orthorhombic La$_{2}$InTe [Cmcm] | PET-OMAD-S (machine-learned potential) (remark: without LO-TO splitting) | highest Γ-point phonon frequency: 140 1/cm
triclinic C$_{2}$H$_{6}$N$_{10}$O$_{2}$ [P$\bar{1}$], under 4 GPa pressure | r2SCAN+D3(BJ) (remark: without LO-TO splitting) | highest Γ-point phonon frequency: 3133 1/cm
cubic RhGe$_{2}$ [Fm$\bar{3}$m] | LDA (remark: without LO-TO splitting) | highest Γ-point phonon frequency: 190 1/cm
PtCo2CuAl4 [R-3m] | EAM (force field) (remark: without LO-TO splitting) | highest Γ-point phonon frequency: 291 1/cm
Hf2TaGe6 [C222] | MACE-MPA-0 (machine-learned potential) (remark: without LO-TO splitting) | highest Γ-point phonon frequency: 216 1/cm
tetragonal La$_{2}$CuAu$_{3}$Pb$_{4}$ [P$\bar{4}$m2] | PET-MAD-S 1.6 (machine-learned potential) (remark: without LO-TO splitting) | highest Γ-point phonon frequency: 149 1/cm
rhombohedral ordered Mg$_{0.6}$Hg$_{0.2}$Zn$_{0.2}$Te [R3m] | PET-MAD-S 1.6 (machine-learned potential) (remark: without LO-TO splitting) | highest Γ-point phonon frequency: 293 1/cm
monoclinic CrTa$_{4}$ZrB$_{6}$ [P2/m] | MACE-MPA-0 (machine-learned potential) (remark: without LO-TO splitting) | highest Γ-point phonon frequency: 685 1/cm
monoclinic Ga$_{3}$In$_{2}$N$_{4}$Sb [Cm] | MACE-MPA-0 (machine-learned potential) (remark: without LO-TO splitting) | highest Γ-point phonon frequency: 526 1/cm
Ti2VAu [P4/mmm] | PET-OMat-S (machine-learned potential) (remark: without LO-TO splitting) | highest Γ-point phonon frequency: 265 1/cm
trigonal cesium metaarsenite (CsAsO$_{2}$) [P3$_{1}$21] | SevenNet-0 (machine-learned potential) (remark: without LO-TO splitting) | highest Γ-point phonon frequency: 757 1/cm
orthorhombic MgZr$_{7}$ [Immm] | MACE-MPA-0 (machine-learned potential) (remark: without LO-TO splitting) | highest Γ-point phonon frequency: 183 1/cm
Zn2STe [R3m] | PBEsol (remark: without LO-TO splitting) | highest Γ-point phonon frequency: 298 1/cm
tetragonal MnFe$_{8}$Pt$_{3}$Pd$_{4}$ [P4mm] | r2SCAN (remark: without LO-TO splitting) | highest Γ-point phonon frequency: 291 1/cm
rhombohedral NiCu$_{3}$Al$_{3}$ [R3m] | EAM (force field) (remark: doubtful: it relaxed to a cell whose proportions differ from the given one's by over 8%; without LO-TO splitting) | highest Γ-point phonon frequency: 281 1/cm
tetragonal MnPd$_{2}$In [I4/mmm] | MACE-MPA-0 (machine-learned potential) (remark: doubtful: it relaxed to a cell whose proportions differ from the given one's by over 8%; without LO-TO splitting) | highest Γ-point phonon frequency: 178 1/cm